Task: estimate the PBE result for EuOs4Sb12 (space group Im-3) (+3% uniaxial strain along [111]).
Answer: average volume per atom 25.0 Å³/atom

Task: estimate the PET-MAD-S 1.6+D3(BJ) (machine-learned potential) result for rhombohedral GaAlO3 (space group R-3, rhombohedral) (-1.6% biaxial strain in the (0001) plane).
Answer: average volume per atom 8.8 Å³/atom

Q: What does r2SCAN give for orthorhombic Ru7Ni3 (space group Amm2, orthorhombic) (+1.6% biaxial strain in the (100) plane, other dimensions held)?
A: The mean density of states in a window of roughly ±0.2 eV centred on EF is 1.114 states/eV per atom, the E_strain is 13.37 meV/atom and the half-trace of the in-plane stress tensor (compression negative) is 10.25 GPa.

Task: estimate the PBE result for rhombohedral GdTaP2Cl2 (space group R-3m, rhombohedral).
Answer: average volume per atom 22.0 Å³/atom

Task: estimate the LAK result for Zr (space group Fm-3m).
Answer: mean density of states in a window of roughly ±0.2 eV centred on EF 1.474 states/eV per atom and mean Fermi velocity ⟨vF⟩ 4.461 10⁵ m/s

Q: What does r2SCAN give for cubic Pb2NbZrO6 (space group Fm-3m, cubic)?
A: The calculated band-gap energy is 0.00 eV.

Task: estimate the PBE+D3(BJ) result for AlB2N2P (space group Cm) (-0.5% biaxial strain in the (001) plane).
Answer: E_strain 0.452 meV/atom and half-trace of the in-plane stress tensor (compression negative) -1.127 GPa

Task: estimate the PBE result for an ultrathin sheet of TlGaSSe (remark: without LO-TO splitting).
Answer: top zone-centre optical mode 256 cm^-1

Task: estimate the PBEsol result for orthorhombic InGa2N3 (space group Imm2, orthorhombic).
Answer: lowest q = 0 optical phonon frequency ν_opt (minus sign if imaginary) 125.5 cm^-1

Task: estimate the PBE result for tetragonal Pb2FeNbO6 (space group P4/mmm, tetragonal) (+2% uniaxial strain along [001]) (remark: not the ground state).
Answer: mean density of states in a window of roughly ±0.2 eV centred on EF 0.258 states/eV per atom, spin polarization ratio near the Fermi energy -53.69 %, maximum atom-resolved spin moment 3.505 μ_B, E_strain 1.880 meV/atom and uniaxial stress (tension positive) 2.393 GPa
When unstrained PbFe0.5Nb0.5O3 (alloy, rhombohedral perovskite, R3) is measured, the ordered moment is 2.55 μB (polycrystal, for Fe, 4.2 K, neutron diffraction).

Q: What does r2SCAN give for monoclinic YV3ZnO8 (space group Cc, monoclinic)?
A: The maximum atom-resolved spin moment is 1.690 μ_B.

Task: estimate the WC result for ZrTiGe2 (space group Pmmn).
Answer: mean density of states in a window of roughly ±0.4 eV centred on EF 0.466 states/eV per atom

Q: What does MACE-MPA-0 (machine-learned potential) give for Mn2PtPdNi4 (space group Pmmm)?
A: The lowest q = 0 optical phonon frequency ν_opt (minus sign if imaginary) is 103.5 cm^-1.

Task: estimate the PBEsol result for trigonal Re4SeTe7 (space group P3m1, trigonal).
Answer: mean density of states in a window of roughly ±0.4 eV centred on EF 0.822 states/eV per atom

Q: What does PET-MAD-S 1.6+D3(BJ) (machine-learned potential) give for monoclinic InVN2Cl2 (space group Cm, monoclinic)?
A: The average volume per atom is 19.0 Å³/atom.

Q: What does PBEsol give for WNi2Al (space group Fm-3m)?
A: The length of lattice vector a is 5.849 angstrom, the calculated density is 10.89 g/cm³, the average nearest-neighbour interatomic distance is 2.533 angstrom, the shortest W–X distance (X in the first shell) is 2.533 angstrom and the largest W–ligand distance in the first coordination shell is 2.533 angstrom.